Computed values

Compound  Symmetry  System  Functional  Remark  Result
trigonal CrMn3Te4  #164  -  GGA-PBEsol  not the ground state; doubtful  electronic DOS in a window of about ±0.2 eV centered on the Fermi energy 0.891 states/eV per atom; spin polarisation near the Fermi level -19.91 %
orthorhombic Sn2WCrS8  #25  sheet, 1 monolayer  optB88-vdW  -  electronic DOS in a window of about ±0.2 eV centered on the Fermi energy 0.416 states/eV per atom
NiTi2  -  (111) film, ~10 Å thick  WC  -  electronic DOS in a window of about ±0.2 eV centered on the Fermi energy 1.792 states/eV per atom
PtFe  -  (110) film, ~8 Å thick  WC  -  electronic DOS in a window of about ±0.2 eV centered on the Fermi energy 1.094 states/eV per atom; spin polarisation near the Fermi level -56.75 %; max. atomic spin moment ms 3.188 μB
hexagonal Re2C(10-10) surface  #194  9.9 Å slab  GGA-PBE  -  electronic DOS in a window of about ±0.2 eV centered on the Fermi energy 0.497 states/eV per atom
monoclinic MnFe6(001) surface  #12  5.6 Å slab  GGA-PBE  -  electronic DOS in a window of about ±0.2 eV centered on the Fermi energy 1.722 states/eV per atom; spin polarisation near the Fermi level -21.48 %; max. atomic spin moment ms 2.789 μB
orthorhombic PtPdSi2  #26  -  GGA-PBE  -  electronic DOS in a window of about ±0.2 eV centered on the Fermi energy 0.240 states/eV per atom
trigonal Si2GeSn  #156  -  r2SCAN meta-GGA  doubtful  electronic DOS in a window of about ±0.2 eV centered on the Fermi energy 0.018 states/eV per atom
orthorhombic TiTaGe2Si2  #22  -  GGA-PBEsol  -  electronic DOS in a window of about ±0.2 eV centered on the Fermi energy 0.282 states/eV per atom
hexagonal NbMoN2(11-20) surface  #187  5.9 Å slab  GGA-PBEsol  -  electronic DOS in a window of about ±0.2 eV centered on the Fermi energy 0.465 states/eV per atom
monoclinic ZrVAs2Cl2  #6  -  DFT-LDA  -  electronic DOS in a window of about ±0.2 eV centered on the Fermi energy 0.655 states/eV per atom; spin polarisation near the Fermi level 33.51 %; max. atomic spin moment ms 0.620 μB
trigonal Si2CGe(11-20) surface  #156  5.2 Å slab  GGA-PBE  doubtful  electronic DOS in a window of about ±0.2 eV centered on the Fermi energy 0.084 states/eV per atom
In  Fm-3m  (110) surface, 10.1 Å film  GGA-PBE  doubtful  electronic DOS in a window of about ±0.2 eV centered on the Fermi energy 0.522 states/eV per atom
tetragonal BaAl4  #139  -  GGA-PBE  -  electronic DOS in a window of about ±0.2 eV centered on the Fermi energy 0.268 states/eV per atom
rhombohedral LiMoC2(11-20) surface  #166  9.2 Å slab  r2SCAN+rVV10  -  electronic DOS in a window of about ±0.2 eV centered on the Fermi energy 0.379 states/eV per atom
LaOs2Si2  I4/mmm  (100) surface, 4.2 Å film  r2SCAN meta-GGA  -  electronic DOS in a window of about ±0.2 eV centered on the Fermi energy 1.023 states/eV per atom
cubic PdAu(110) surface  #221  6.8 Å slab  rev-vdW-DF2  doubtful  electronic DOS in a window of about ±0.2 eV centered on the Fermi energy 0.840 states/eV per atom
elemental ruthenium (Ru)  -  (10-10)-oriented surface, 7.1 Å slab  GGA-PBE  -  electronic DOS in a window of about ±0.2 eV centered on the Fermi energy 1.443 states/eV per atom
C49-titanium disilicide(001) surface  -  8.9 Å slab  GGA-PBE  -  electronic DOS in a window of about ±0.2 eV centered on the Fermi energy 0.344 states/eV per atom
rocksalt zirconium(III) nitride(001) surface  -  6.9 Å slab  GGA-PBE  -  electronic DOS in a window of about ±0.2 eV centered on the Fermi energy 0.325 states/eV per atom
orthorhombic Mo2AsP(100) surface  #31  9.8 Å slab  r2SCAN meta-GGA  -  electronic DOS in a window of about ±0.2 eV centered on the Fermi energy 0.568 states/eV per atom
tetragonal calcium pernitride (CaN2)  #139  (100)-oriented surface, 5.4 Å slab  GGA-PBE  -  electronic DOS in a window of about ±0.2 eV centered on the Fermi energy 0.637 states/eV per atom
cobalt metal (Co)  -  (0001) film, roughly 12 Å in thickness, outermost Co sites occupied by Ir  GGA-PBE  -  electronic DOS in a window of about ±0.2 eV centered on the Fermi energy 0.978 states/eV per atom; spin polarisation near the Fermi level -26.78 %; max. atomic spin moment ms 1.696 μB
cubic VPt3(111) surface  #221  6.8 Å slab  r2SCAN meta-GGA  -  electronic DOS in a window of about ±0.2 eV centered on the Fermi energy 1.074 states/eV per atom; spin polarisation near the Fermi level 29.66 %; max. atomic spin moment ms 1.859 μB